We ran PBE on Cd4S3Se (space group P-43m) (+2% uniaxial strain along [110], other dimensions held) and found that its calculated band gap is 0.8 eV.